When the band of the O-H stretch of OH bonded to two Al (one mode per cell) at the reacting site after the step O-H* + SiH3(NSi2H6) → O-SiH3* + disilazane on hydroxylated α-Al₂O₃(0001) surface with 15.3 bridging OH groups per nm² (1.4 nm² cell) is calculated with rev-vdW-DF2 (remark: not checked against measurements; the product may have lower forms), the IR band intensity per simulation cell (electric field along the surface normal) is 50 km/mol. When a surface Si atom (bonded to H, Si and Ge, and to Si of the adsorbate; 0.1 Å above the adsorbate-free surface's top heavy atom) beside reacted SiH2 (inserted into a surface Ge-Si bond) on hydrogen-passivated Si₀.₅Ge₀.₅(100)-2×1 surface (one H on each dimer atom) (coverage 0.82 per nm²) is calculated with HSE06 ΔSCF on r2SCAN+rVV10 geometries (remark: its lab check passed, but had no case like this; one random arrangement of the alloy; other products may be lower), the EB(Si 2p3/2) (adsorbate-free surface E_vac = 0, calibrated to one experimental line) is 104.18 eV and the ΔEB(Si 2p3/2) relative to the substrate line is 0.18 eV.